Calculated properties

ScMnSi, (100) film, thickness ≈ 8 Å, indices referred to the ordered cell by PBEsol+DMFT => highest long-lived on-site d-electron moment in the paramagnetic (PM) phase 2.830 μB, largest instantaneous d-electron local moment 3.133 μB
(100)-oriented Nb4W5 surface (I4/mmm, No. 139), film thickness 4.8 Å by HISS (remark: doubtful: it includes the strain energy of another functional's geometry) => surface formation energy 4.24 J/m²
Ge5Si3 (Amm2, No. 38), neutral silicon self-interstitial (Si_i), Ge-rich environment, 48 atoms per supercell by r²SCAN+SOC (remark: doubtful: it includes the strain energy of another functional's geometry) => formation enthalpy 4.03 eV
MgZn3Se2Te2 (P3m1), Fe substituting for Zn (next to 1 Se and 3 Te), 1 in 12 by r²SCAN+rVV10 (remark: doubtful: the run may have ended in a false, metastable or unconverged electronic or spin state) => substitutional energy 1.50 eV
Mg3CdZn2S6 (Cm), Na substituting for Mg (site 1 of 3), 1 in 9 by PET-OMat-S (machine-learned potential) => substitutional energy 1.69 eV
In2GaP2As (Cm), (010) surface, 4.1 Å film by DFT-LDA (remark: doubtful: it includes the strain energy of another functional's geometry) => surface formation energy 0.67 J/m²
Li2BaSiSTeSe2 (Cm) by PET-OMat-S (machine-learned potential) => K0 31 GPa
(001)-oriented KAs surface (P212121, No. 19), film thickness 11.5 Å by DFT (PBEsol) => E_vac − E_VBM 2.05 eV